First-principles data

Ta₃SiC₂ (P6₃/mmc)
functional: r2SCAN
ΔEf: -0.6 eV/atom

monoclinic strontium metaniobate, Coᵢ
functional: the study of a defect in HSE06 (with r2SCAN's lattice and size correction)
depth of the deepest CTL from the closest band edge (HSE06 hybrid functional): 1.38 eV

AlB2-type scandium diboride (0001)
functional: r2SCAN
surface energy σ: 3.4 J m⁻²

ordered Mg₀.₇₅Zn₀.₂₅S (Pmn2₁), without spin polarization
functional: r2SCAN
crystallographic density Dx: 2.53 g cm⁻³
atomisation energy per atom: 3.77 eV/atom

V₈CuCa₇O₁₆ (C2)
functional: HSE06
crystallographic density Dx: 4.61 g cm⁻³
formation energy with respect to competing phases: 89 meV per atom

Y5Pb4 (Cmce)
functional: r2SCAN
bulk modulus K: 60 GPa

orthorhombic YF3 (Pnma), Sr on Y's site
functional: r2SCAN, against HSE06's band edges
acceptor level position above Ev: 2.11 eV
depth ΔE of the deepest defect level from the closer of Ec and Ev: 2.11 eV
defect-related photoluminescence (PL) peak energy: 6.31 eV
classical energy barrier to non-radiative capture at the defect: 5.44 eV

Ti₂Te (Pnma)
functional: r2SCAN
remark: the magnetic order is undecided
magnetization M: 0.0 μB/atom